First-principles data

r2SCAN+rVV10 predicts that P63/mmc Ti3AlC2(0001) on Fm-3m LuS(100) has an interfacial work of separation of 2.27 J/m^2, a shortest interfacial contact distance of 2.61 Å and a Φ(Ti₃AlC₂) − Φ(LuS) of 2.23 eV.

r2SCAN+rVV10 gives tetragonal Sn(100) on orthorhombic ZrGe₂(001) an interfacial work of separation of 1.19 J/m^2, a shortest interfacial contact distance of 2.71 Å and a Φ(Sn) − Φ(ZrGe₂) of -0.174 eV.